Calculated properties

Within HSE06, the Si–S complex (Si_C–S_C) in C (carbon) (space group Fd3̄m) is found to have a transition level above valence band (+2/+1) of 2.53 eV, a transition level below conduction band (+2/+1) of 2.78 eV, a transition level above valence band (+1/0) of 3.37 eV, a transition level below conduction band (+1/0) of 1.93 eV, a transition level above valence band (0/-1) of 5.02 eV and a transition level below conduction band (0/-1) of 0.28 eV.
Within HSE06, Lu on Ti's site in Lu2Ti4O11 (space group C2/c) (site 8f at 0.03 0.48 0.4) (remark: further charges may be stable) is found to have a transition level above valence band (+1/0) of 0.37 eV, a transition level below conduction band (+1/0) of 4.44 eV, a transition level above valence band (0/-1) of 0.91 eV and a transition level below conduction band (0/-1) of 3.90 eV.
Within DD-RSH-CAM, a N-on-Al antisite defect in Al1 Ga3 N4 (space group Pm) is found to have a transition level above valence band (+2/+1) of 1.10 eV, a transition level below conduction band (+2/+1) of 3.15 eV, a transition level above valence band (+1/0) of 2.37 eV, a transition level below conduction band (+1/0) of 1.88 eV, a transition level above valence band (0/-1) of 2.49 eV and a transition level below conduction band (0/-1) of 1.76 eV.
B on Be's site next to F on O's site in wurtzite BeO (space group P63mc) was studied in r2SCAN (remark: B_Be–F_O(-3) can rearrange into a lower defect; B_Be–F_O can rearrange into a lower defect), where its transition level above valence band (-2/-3) equals 7.24 eV.